First-principles data

Task: estimate the harmonic transition-state theory on RPBE//rev-vdW-DF2 result for the reaction N2O* → N2* + O* on Mo(110) precovered with 2.3 (Cp) per nm² (1.75 nm² cell).
Answer: log10 of the backward rate constant in site⁻¹ s⁻¹ at 300 °C and unit coverages -11.0 and log10 of the probability of reaction per impinging gas molecule at 300 °C, provided the layer does not block it 0.0

Task: estimate the r2SCAN+rVV10//rev-vdW-DF2 result for AlH(N(CH3)2) adsorbed on Al-terminated D023-ZrAl3(110) (remark: the same calculation in rev-vdW-DF2 missed its lab check).
Answer: formation energy w.r.t. Al(s) + CH4(g) + NH3(g) + H2(g) 0.47 eV

Task: estimate the PBEsol + non-self-consistent spin-orbit coupling on rescaled r2SCAN geometries result for a free-standing (100) slab, 0.69 nm thick, of tetragonal niobium arsenide (I4_1md) (4 atomic planes, ordered array of 2.4 O adatoms per nm² on the upper surface, at 300 K, current flow in the [001] direction) (remark: not checked against measurements; a slightly lower magnetic state may exist; for the clean film: a slightly lower magnetic state may exist).
Answer: ballistic conductance relative to the clean film along the same crystal direction 0.689

Task: estimate the rev-vdW-DF2//r2SCAN+rVV10 result for the reaction 1/2 F2(g) → F(surface) on reconstructed clean C54-TiSi2(001) after adsorption of 11.5 F per nm² (simulation cell with a 1.57 nm² cross-section parallel to the surface) (remark: not checked against measurements; a rebuilt layer, which a real surface needn't reach).
Answer: mean energy of reaction for building up this coverage from zero -4.16 eV and mean energy change of the reaction on going from 7.7 nm⁻² to this coverage -4.05 eV

Task: estimate the r2SCAN+rVV10 result for the band of the bend of OH bonded to two Hf (the 4th highest in wavenumber of 4 such; one mode per cell) at the reacting site after the step O-H* + MoO2Cl2 → O-MoO2Cl* + HCl on a-HfO2 surface at a coverage of 6.7 OH/nm² (cell covering 1.2 square nanometres) (remark: such values missed their lab check in r2SCAN+rVV10; one small patch, and a learned potential made the glass; the product may have lower forms).
Answer: harmonic vibrational wavenumber ν̃ 590 cm^-1

Q: What does r2SCAN+rVV10 give for the etch step (*N)2(*NH)SiH + HF(g) + NH3(g) → (*N)(*NH)SiHF + *NH + NH3(g) (HF breaking the Si-N back bond (to *N), with NH3 as the proton's relay) on β-Si3N4(0001) with 6.0 Si-H and 6.0 NH per nm² (1.50 nm² cell)?
A: The E_HOMO (slab, before reaction, vs. vacuum) is -5.15 eV, the pre-reaction lowest unoccupied energy level of the slab with respect to vacuum is -0.63 eV, the highest occupied eigenvalue of the reacted slab, referenced to the vacuum level, with no gas-phase products present is -5.21 eV and the lowest unoccupied orbital energy ε_LUMO of the slab relative to E_vac (post-step, any volatile product removed) is -0.65 eV.

Q: What does RPBE on r2SCAN geometries give for platinum on a rhenium site at an I2-type (0001) stacking fault in hexagonal rhenium (P6_3/mmc) (remark: not checked against measurements)?
A: The segregation energy at the site closest to the fault plane (negative = bound) is 0.266 eV and the E_seg at the most stable site near the fault, negative for binding is 0.011 eV.

Q: What does DD-PBE0 on HSE06 geometries give for Si on C's site next to Si on C's site in 4H-SiC (P63mc) (4H polytype, charge +1, spin 1/2, on the hexagonal site of C and the hexagonal site of C, about Cs symmetry, nucleus: C with 4 Si at 1.87 to 1.90 Å, 3.22 Å from the atom with the most spin, mean of 2 alike)?
A: The A_iso(¹³C) is 14.3 MHz, the b(¹³C) (where A∥ = a + 2b) is 10.2 MHz and the Voronoi spin population of the atom is 0.088 electrons.

Q: What does r2SCAN ΔSCF on r2SCAN+rVV10 geometries give for a C atom (bonded to 3 H and Al) of intact adsorbed AlMeCl2 on Ru(0001), with a quarter layer of O in hcp hollows (2×2) (coverage 0.99 per nm²) (remark: not checked against measurements)?
A: The initial-state part of the C 1s shift (relative to C bonded to 3 H and Al in gaseous AlMeCl2, after adding the adsorbate-free surface's work function) is -0.08 eV.

Q: What does PBE0-D3(BJ)//ωB97X-D3(BJ) give for gaseous Mo(CH3N(CH3)NH)I3 (remark: the singlet is spin-contaminated, so the true gap may be twice this)?
A: The singlet–triplet splitting E(S) − E(T) is 31.6 kJ/mol.

Task: estimate the r2SCAN meta-GGA result for an O atom (bonded to 1 In, 1 Ga and 1 Zn; 2.90 Å from the defect) at an O vacancy holding one H (charge -1; as H on metal; the missing O was bonded to 2 In, 1 Ga and 1 Zn; nearest metals In at 1.7 Å, Zn at 2.2 Å, Ga at 2.3 Å, In at 3.1 Å and Ga at 3.4 Å) in amorphous oxide with a metal composition of In:Ga:Zn = 2:3:1 (remark: not checked against measurements; a learned potential made the glass; it may ionize in a larger cell; metals trap two of the electrons, and in HSE06 such forms are almost never as stable as charge +1; without the cell's charged background, about 0.2 eV higher per unit of positive charge; with the core hole its sign may differ).
Answer: O 1s binding energy shift without final-state effects, relative to the O average in the defect-free film -0.67 eV and initial-state O 1s core-level binding energy shift relative to the same atom in the defect-free structure 0.32 eV

Task: estimate the DFT (PBEsol) result for erbium-doped Hf0.5Zr0.5O2 in the polar Pca2_1 phase, Er on 6.25% of cation sites with compensating V_O on 1.56% of O sites (ε = -2% (biaxial), (001) film, Hf15Zr15Er2O63 SQS supercell, uniform P reversal, oxygen moving across the cation planes via a Pbcm structure) (remark: the same calculation in r2SCAN+rVV10 missed its lab check; real films switch at far lower fields).
Answer: intrinsic coercive field from the maximum slope of the switching path, forward 18.8 MV/cm and intrinsic coercive field from the maximum slope of the switching path, backward 18.1 MV/cm

Task: estimate the r2SCAN+rVV10 result for the reaction OMe* + H* → MeOH (ligand's removal by adsorbed hydrogen; following MeOH → OMe* + H*) on bare Ta(110) facet (cell cross-section 1.23 nm² parallel to the surface).
Answer: transition-state interatomic distance of the H–O bond made in the reaction 1.07 Å, TS bond length r(H–Ta), shortest of 3 bonds broken in the reaction 2.35 Å, TS bond length r(H–Ta), longest of 3 bonds broken in the reaction 2.80 Å, TS bond length r(O–Ta), shortest of 3 bonds broken in the reaction 2.29 Å, TS bond length r(O–Ta), longest of 3 bonds broken in the reaction 3.68 Å and lower limit of the transition-state imaginary frequency 204 cm^-1

Q: What does G0W0@ωB97X-D3(BJ)//ωB97X-D3(BJ) give for gaseous BMe2Ph (name: dimethyl(phenyl)borane) (remark: not checked against measurements)?
A: The binding energy of the occupied level numbered 15 from the HOMO, degenerate sets counted once is 21.9 eV, the binding energy of the occupied level numbered 16 from the HOMO, degenerate sets counted once is 22.7 eV, the binding energy of the occupied level numbered 17 from the HOMO, degenerate sets counted once is 23.5 eV and the binding energy of the occupied level numbered 18 from the HOMO, degenerate sets counted once is 26.3 eV.

Q: What does HSE06 hybrid DFT give for Sc at the Mg position complexed with a vacant Mg site in periclase (magnesium oxide) (at the energy minimum of the migration path) (remark: not checked against measurements)?
A: The min eig(P_ij), elastic dipole tensor, q = -1, E_F − E_VBM = 0 (positive for expansion) is 4.9 eV, the intermediate principal value of the elastic dipole tensor (positive = expansive) for charge state -1, Fermi level at the VBM is 5.9 eV and the P_max(q = -1, E_F = E_VBM), largest eigenvalue of the elastic dipole tensor (positive = expansion) is 6.5 eV.

Q: What does r2SCAN+rVV10//rev-vdW-DF2 give for cleavage of SiH2I2* into SiH2I* and I* on CsCl-structured RuSi(110) with Ru/Si termination and 12.3 preadsorbed F per nm² (0.97 nm² of surface per periodic cell) (remark: the same calculation in rev-vdW-DF2 missed its lab check on clean surfaces' barriers; the surface itself rearranges; the layer rearranges into a lower form than its reference; an adsorbed state may be short-lived; it may split as it lands; the layer has a lower arrangement that the search missed; counts from the reactant's rearranged layer; the top may be too high, as its layer is in a higher form than the reactant's; may include a further rebuilding of the surface; only an estimate, as no saddle converged; further bonds break past the saddle)?
A: The activation energy (E_a) relative to the adsorbed reactant state is 1.47 eV.

Q: What does rev-vdW-DF2 give for an ordered monolayer of C6H6O (R-OH → RO* + ½ H2, R = phenyl) on bare Ir(111) (3.93 molecules per nm², 2 per cell) (remark: not checked against measurements; a thicker slab probably binds a little more strongly; a ring has leant over, and binds through its carbons)?
A: The monolayer formation energy per molecule from the uncoated substrate and the vapor (negative values favorable) is -0.95 eV and the monolayer formation energy per unit area from the uncoated surface and the gas (negative if favourable) is -3.7 eV/nm².

Task: estimate the ωB97M-V/SMD//B3LYP-D4 result for the oxidative attack of HO2⁻ on the Si–Si bond of the Si(SiH3)F2–SiH3 cluster model of Si in water (1 M etchant, +4 explicit H2O, multi-step oxidation) (remark: this method missed its lab check).
Answer: ΔE_el(separated reactants → reactant complex) -39.3 kJ/mol, electronic energy ΔE of the addition intermediate referenced to the free reactants -109.9 kJ/mol, electronic energy of transition state 2 with respect to the isolated reactants, Si-O formation, Si-Si cleavage, O-O cleavage and H transfer -71.1 kJ/mol and E_el(product complex) − E_el(separated reactants) -667.0 kJ/mol

Task: estimate the DD-PBE0 result for interstitial O in amorphous In-Ga oxide (In:Ga = 1:1) (at a site where it rests at charge 0 as a peroxide ion, with O bonded to Ga at 1.91 Å, In at 2.38 Å, and O bonded to In at 2.12 Å, In at 2.13 Å) (remark: a learned potential made the glass; not checked against measurements, and a related check on crystals missed; a single hole may be bound too weakly; one site in one model).
Answer: acceptor level (0/-) below E_c 0.68 eV, double acceptor level (-/2-) below E_c 1.52 eV, acceptor level (0/-) above E_v 2.81 eV and double acceptor level (-/2-) above E_v 1.97 eV

Q: What does DFT (PBEsol) give for the band of the O-H stretch of OH bonded to Si (one mode per cell) at the reacting site before the step O-SiMe3* + GaMe3 → O-GaMe2* + SiMe4 (earlier: SiMe3(NMe2) binds at O-H and loses NMe2 as HNMe2) on α-cristobalite SiO2(101) surface with 4.9 single silanol groups per nm² (cell covering 1.6 square nanometres)?
A: The mean internuclear distance r of the bonds taking part in the stretch is 0.975 Å.

Task: estimate the LC-ωPBE-D3(BJ)/SMD//B3LYP-D4 result for Si–Ge bond cleavage in SiH2(GeH3)-GeH3 (a cluster model of SiGe) by F⁻ in aqueous solution (2 additional explicit H₂O, etchant at 1 mol L⁻¹, associative reaction path) (remark: this method missed its lab check).
Answer: relative Gibbs energy of the pre-reactive complex (25 °C, separated reactants as zero) 34.7 kJ/mol, Gibbs free energy of the first transition state (Si-F bond formation) relative to the separated reactants at 25 °C 61.9 kJ/mol, relative Gibbs energy of intermediate 1 (adduct, 25 °C, separated reactants = 0) 39.9 kJ/mol, Gibbs free energy change at 25 °C from the separated reactants to the second intermediate, with the bond broken and a new group bonded to the central atom 80.7 kJ/mol, relative Gibbs energy of IM3 at 25 °C (bond broken, new group bound to the center, separated reactants = 0) 79.6 kJ/mol and G(TS4) − G(separated reactants) for H transfer at 25 °C 81.7 kJ/mol

Q: What does RPBE give for fcc Cu Σ11 (332)[1-10] symmetric tilt grain boundary containing W solute (Γ = 1/1.20 atoms/nm²) (remark: only its sign in r2SCAN was checked against measurements)?
A: The Rice-Wang embrittlement energy per solute atom, signed negative for embrittlers and positive for cohesion enhancers, solute at its lowest-energy site on either fracture surface is 0.06 eV.

Q: What does TASK on r2SCAN geometries give for 4H-SiC (P63mc) with In on 0.781% of the Si sites (3.8×10²⁰ cm⁻³) (periodic array of neutral dopants, site beside 4 C (hexagonal), at the undoped r2SCAN lattice, site symmetry 3m, no spin-orbit coupling) (remark: not checked against measurements; another form is close in energy, and other methods may prefer it; its carriers are neither clearly free nor bound; the valence band edge is ill-defined)?
A: The doping-induced energy shift of the lowest VBM sublevel, minority spin is -0.085 eV, the minority-spin spectral weight of the lowest level of the split valence band edge is 54 %, the doping-induced shift of the second-lowest level of the split valence band edge (minority spin) is 0.172 eV and the VBM spectral weight in the second lowest of its split levels (minority spin) is 41 %.

Q: What does ωB97M-V without VV10//ωB97X-D3(BJ) give for gaseous Fe(CO)4(PMe3) (name: tetracarbonyl(trimethylphosphine)iron)?
A: The permanent electric dipole moment is 4.95 D.